gas-phase dissociative ionization e⁻ + PtCpMe3 → PtCpMe2⁺ + CH3 + 2 e⁻
functional: ωB97M-V//ωB97X-D3(BJ)
remark: not checked against measurements
minimum energy thermochemically required for the reaction at 0 K: 9.20 eV

the gas-phase ion-pair formation e⁻ + GaCl2(SMe) → GaCl2⁻ + SMe⁺ (rearranged) + e⁻
functional: B2GP-PLYP-D3(BJ)//ωB97X-D3(BJ)
remark: not checked against measurements
minimum energy thermochemically required for the reaction at 0 K: 8.16 eV

gas-phase dissociative electron attachment e⁻ + Mg(OH)(hfac) → Mg(OH) + hfac⁻, hfac: hexafluoroacetylacetonato
functional: r2SCAN-D4//ωB97X-D3(BJ)
remark: not checked against measurements
minimum energy thermochemically required for the reaction at 0 K: 1.25 eV

gas-phase ion-pair formation e⁻ + MnCp(CO)2(NH3) → MnCp(CO)(NH3)⁻ (as loosely held pieces) + CO⁺ + e⁻
functional: PBE0-D3(BJ)//ωB97X-D3(BJ)
remark: not checked against measurements; the double hybrid and the other functionals disagree
minimum energy thermochemically required for the reaction at 0 K: 15.09 eV

gas-phase dissociative electron attachment e⁻ + ZrH(iPr)3 → Zr(iPr)3⁻ (rearranged) + H
functional: r2SCAN-D4//ωB97X-D3(BJ)
remark: not checked against measurements
minimum energy thermochemically required for the reaction at 0 K: 2.83 eV

gas-phase electron-impact dissociative ionization PH2(NiPr2) + e⁻ → NiPr2⁺ (rearranged) + PH2 + 2e⁻
functional: r2SCAN-D4//ωB97X-D3(BJ)
remark: not checked against measurements
minimum energy thermochemically required for the reaction at 0 K: 7.13 eV

gas-phase ion-pair formation e⁻ + BMe2(CH2SiMe3) → BMe2⁺ + CH2SiMe3⁻ + e⁻
functional: ωB97M-V//ωB97X-D3(BJ)
remark: not checked against measurements
minimum energy thermochemically required for the reaction at 0 K: 9.57 eV

gas-phase dissociative electron attachment e⁻ + Mg(EtCp)(OH) → Mg(OH)⁻ + EtCp
functional: r2SCAN-D4//ωB97X-D3(BJ)
remark: not checked against measurements
minimum energy thermochemically required for the reaction at 0 K: 2.25 eV

the gas-phase dissociative ionization e⁻ + Y(vinyl)3 → Y(vinyl)2⁺ + C2H3 + 2 e⁻
functional: B2GP-PLYP-D3(BJ)//ωB97X-D3(BJ)
remark: not checked against measurements
minimum energy thermochemically required for the reaction at 0 K: 8.84 eV

the gas-phase dissociative electron attachment e⁻ + CoCp(NH3) → Co(NH3)⁻ (as loosely held pieces) + Cp
functional: CCSD(T)//ωB97X-D3(BJ)
remark: not checked against measurements; some of this molecule's thresholds have a large triples correction
minimum energy thermochemically required for the reaction at 0 K: 3.61 eV

gas-phase ion-pair formation e⁻ + B(NH2)(NHtBu)2 → B(NHtBu)2⁺ + NH2⁻ + e⁻
functional: ωB97M-V//ωB97X-D3(BJ)
remark: not checked against measurements
minimum energy thermochemically required for the reaction at 0 K: 9.26 eV